Task: estimate the PBEsol ΔSCF on r2SCAN+rVV10 geometries result for a C atom (bonded to O and S, and to O of the surface) of intact adsorbed COS on hydroxyl-covered monoclinic HfO2(-111) with OH densities of 2.3 nm⁻² (terminal) and 2.3 nm⁻² (bridging) (0.76 nm⁻² coverage) (remark: its lab check passed, but had no case like this; at best metastable, as a reacted form is lower; less sure, as electrons probably drifted into a level that the hole pulls down).
Answer: BE(C 1s) relative to E_vac of the surface prior to adsorption (single-line experimental calibration) 293.65 eV

Q: What does r2SCAN ΔSCF on r2SCAN+rVV10 geometries give for a C atom (in C4H12N2P; bonded to 3 H and N; one of 4 alike) of the adsorbed product of the step O-H* + P(NMe2)3 → O-P(NMe2)2* + HNMe2 on silanol-terminated SiO2 (α-cristobalite, (101) face) with 4.9 single ≡Si–OH sites per nm² (0.61 nm⁻² coverage) (remark: its lab check passed, but had no case like this; the product may have lower forms)?
A: The BE(C 1s) relative to E_vac of the surface prior to adsorption (single-line experimental calibration) is 291.53 eV.

Q: What does HSE06 ΔSCF on r2SCAN+rVV10 geometries give for a C atom (in a molecule with no bond to the surface; bonded to 3 H and C; one of 4 alike) of intact adsorbed Si(OEt)4 on surface-hydroxylated (0001) α-Al2O3 (areal density of bridging OH = 15.3 nm⁻²) (0.73 nm⁻² coverage) (remark: its lab check passed, but had no case like this)?
A: The BE(C 1s) relative to E_vac of the surface prior to adsorption (single-line experimental calibration) is 289.63 eV.